Computed values

With r²SCAN+U, we obtain for monoclinic Ni₆(P₃O₁₀)(P₂O₇)₂ (space group #11) a density of states at the Fermi level of 0.27 per eV per atom. Calculations on orthorhombic CaPtIn₄ (space group #63) with DFT (r2SCAN) yield an absorptive part of the interband relative permittivity at 3 eV of 11 and an absorptive part of the interband relative permittivity at 5 eV of 4.5. Calculations on tetragonal Pd₅TlAs (space group #123) with DFT (r2SCAN) (remark: metallic, and in good metals electrons carry most of the heat) yield an electronic contribution to the thermal conductivity at 300 K (Wiedemann–Franz law) of 51 W/m-K, a Pugh's ratio B/G of 2.87, a longitudinal speed of sound of 4.37 km s⁻¹, a transverse wave speed cT of 2.13 km s⁻¹, an average sound velocity of 2.39 km s⁻¹, a characteristic Debye temperature Θ of 280 K and a κ_min of 0.74 W/m-K. Calculations on orthorhombic Zr₃CoSn₂ (space group #62) with DFT (r2SCAN) yield a magnetic moment of 0.00 μB/atom. With DFT (r2SCAN), we obtain for orthorhombic TiCuGe (space group #62) a free-carrier plasma frequency of 2.52 eV, an rms band velocity at the Fermi level of 2.44 ×10⁵ m/s, a ρ·λ of 19.7 ×10⁻¹⁶ Ω m², a minimum plasma frequency of 2.17 eV, a Drude plasma energy (maximum over directions) of 3.00 eV and a ρλ along the most favorable axis of 13.8 ×10⁻¹⁶ Ω m². Calculations on ScMgGa2 (space group P4/mmm) with DFT (r2SCAN) yield an optical reflectivity R at 450 nm of 65 %, an optical reflectivity R at 550 nm of 65 %, an optical reflectivity R at 633 nm of 62 % and an optical reflectivity R at 650 nm of 61 %. Calculations on orthorhombic La₂GaGe₃ (space group #69) with DFT (r2SCAN) yield an optical reflectivity R at 450 nm of 47 %, an optical reflectivity R at 550 nm of 52 %, an optical reflectivity R at 633 nm of 57 % and an optical reflectivity R at 650 nm of 59 %. With DFT (r2SCAN), we obtain for inverse perovskite Sc₃AlN a spectral position of the reflectivity minimum of 570 nm and a reflectivity at the dip wavelength of 48 %. Calculations on Na3MoO3N (space group Pmn21) with hybrid DFT (HSE06) yield a calculated smallest direct band-gap energy Eg,dir of 5.22 eV and a calculated E_gap with SO coupling of 5.06 eV. With r²SCAN+rVV10, we obtain for hexagonal TcBr₃ (technetium(III) bromide) (space group #193) a calculated density of 5.06 g/cm3. With DFT (r2SCAN), we obtain for tetragonal SrCa₂MgNi (space group #123) a fractional change in magnetic moment per fractional change in volume of 0.49 and a K of 27.5 GPa. Calculations on orthorhombic Y₃Pt₄Sn₄ (space group #71) with DFT (r2SCAN) yield an Y-4d N(EF) per eV per Y atom of 0.54, a Pt-5d N(EF) per eV per Pt atom of 0.26, a Sn-5s N(EF) per eV per Sn atom of 0.026 and a Sn-5p N(EF) per eV per Sn atom of 0.30. Calculations on triclinic Ag₂CuCdCl₆ (space group #1) with r²SCAN+U yield a magnetic moment of 0.00 μB/atom. With r²SCAN+rVV10, we obtain for orthorhombic Sr₂InSbSe₅ (space group #36) a mean Sr Bader volume of 19.7 Å³, a mean In Bader volume of 19.6 Å³, a mean Sb Bader volume of 22.3 Å³ and a mean Se Bader volume of 33.6 Å³. With DFT (r2SCAN), we obtain for Ti2SbN (space group P63/mmc) a density of states at the Fermi level of 0.46 per eV per atom. With r²SCAN+rVV10 shifted to the HSE06 gap, we obtain for cubic Cs₂CdSnBr₆ (space group #225) a refractive index extrapolated to infinite wavelength of 2.09, a high-frequency dielectric constant of 4.36, an index of refraction at 589 nm of 2.31, a direct absorption edge (α = 1 μm⁻¹) of 2.71 eV, a calculated blueshift of the absorption onset from the bandgap of 0.88 eV and a direct absorption edge (α = 10 μm⁻¹) of 2.71 eV. Calculations on tetragonal Zr₂Pd₉Ge (space group #123) with DFT (r2SCAN) yield an absorptive part of the interband relative permittivity at 0.5 eV of 8.4, an absorptive part of the interband relative permittivity at 0.75 eV of 33, an absorptive part of the interband relative permittivity at 1 eV of 41, an absorptive part of the interband relative permittivity at 1.25 eV of 33, an absorptive part of the interband relative permittivity at 1.5 eV of 37 and an absorptive part of the interband relative permittivity at 2 eV of 33. Calculations on trigonal Zr₄In₂BN (space group #164) with DFT (r2SCAN) yield an optical reflectivity R at 450 nm of 50 %, an optical reflectivity R at 550 nm of 50 %, an optical reflectivity R at 633 nm of 55 % and an optical reflectivity R at 650 nm of 54 %. With DFT (r2SCAN), we obtain for monoclinic cobalt diarsenide a hole mass 9° off the ab-plane normal of 0.36 m_e, an effective hole mass parallel to b of 0.61 m_e and a hole mass 9° off the a-axis of 1.0 m_e. With r²SCAN+rVV10, we obtain for triclinic C₂₀H₁₂Cl₄N₂O₂ (space group #2) an elastic constant C45 of -2.4 GPa, an elastic constant C46 of -2.6 GPa and an elastic constant C56 of 0.7 GPa. With DFT (r2SCAN), we obtain for La6RhIr2Pt (space group R3) a spectral position of the reflectivity minimum of 610 nm and a reflectivity at the dip wavelength of 40 %. With r²SCAN+U, we obtain for cubic Cu₃ZnCo₄O₁₂ (space group #204) an electric field gradient (EFG) Vzz at copper nuclei of -12.3 ×10²¹ V/m², a copper electric field gradient (EFG) asymmetry parameter of 0.27, a magnitude of the Cu quadrupole coupling constant of 65.4 MHz, a highest Cu NQR frequency of 33.1 MHz, an electric field gradient (EFG) Vzz at zinc nuclei of 0.20 ×10²¹ V/m² and a zinc electric field gradient (EFG) asymmetry parameter of 0.01. Calculations on CuN3 (space group I41/amd) with GW (G₀W₀@r²SCAN) yield a quasiparticle renormalization factor Z at the VBM of 0.68 and a CBM quasiparticle weight Z of 0.76. Calculations on monoclinic ScHfAu₆ (space group #12) with DFT (r2SCAN) yield a Fermi-level density of states g(EF) in the presence of SOC of 0.40 per eV per atom. Calculations on tetragonal Ni₅AlP (space group #123) with DFT (r2SCAN) yield a mean net atomic charge of Ni from Bader analysis of -0.34 e, a mean net atomic charge of Al from Bader analysis of 2.02 e and a mean net atomic charge of P from Bader analysis of -0.34 e. Calculations on hexagonal BaSr₂Ag₆ (space group #191) with DFT (r2SCAN) yield a mean net atomic charge of Ba from Bader analysis of 1.25 e, a mean net atomic charge of Sr from Bader analysis of 1.40 e and a mean net atomic charge of Ag from Bader analysis of -0.68 e. Calculations on TlCuTiTe3 (space group P21/m) with r²SCAN+rVV10 yield a volume of 27.0 Å³/atom. Calculations on trigonal SrCoRuO₆ (space group #149) with r²SCAN+U yield a calculated smallest direct band-gap energy Eg,dir of 0.61 eV. With r²SCAN+rVV10, we obtain for Ba3In2Se6 (space group C2/c) a centre of gravity of the occupied Se 4p states with respect to the top of the valence band of -1.46 eV. With DFT (r2SCAN), we obtain for TiVWCo9 (space group R3m) a fractional change in magnetic moment per fractional change in volume of 2.18 and a K of 232 GPa. With DFT (r2SCAN), we obtain for monoclinic Sr₂CaTaO₆ (space group #14) a density of states at the Fermi level of 0.42 per eV per atom. Calculations on orthorhombic SrRhGe₂ (space group #63) with DFT (r2SCAN) yield a mean net atomic charge of Sr from Bader analysis of 1.39 e, a mean net atomic charge of Rh from Bader analysis of -0.87 e and a mean net atomic charge of Ge from Bader analysis of -0.26 e.